Simulation summary

(2×1)-reconstructed Si(100) with each dimer atom capped by a single H compared with amorphous SiO<sub>2</sub> bearing 4.1 OH/nm², initial uptake of HfCl4 after the inhibitor (dimethylamino)trimethylsilane (100 Pa; a full layer wherever it stays), P<sub>prec</sub> = 10 Pa | transition-state theory on r2SCAN+rVV10 (no better than guessing on published processes) (remark: this method missed its lab check on sticking probabilities; first steps on ideal surfaces, not a film's selectivity; one patch of a glass that a learned potential made; the limits are for a further step that takes 1 s or no time; the slab has a lower form; this approach missed its lab check on selectivity; uptake on SiO2 may be too high) | lower-bound log10 uptake selectivity (rate on H-terminated Si over rate on SiO<sub>2</sub>) at 150 °C: -6.4 | lower-bound log10 uptake selectivity (rate on H-terminated Si over rate on SiO<sub>2</sub>) at 250 °C: -5.1 | upper bound of log₁₀ of the uptake rate on hydrogen-terminated silicon relative to SiO<sub>2</sub> at 150 °C: 0.0 | upper bound of log₁₀ of the uptake rate on hydrogen-terminated silicon relative to SiO<sub>2</sub> at 250 °C: 0.1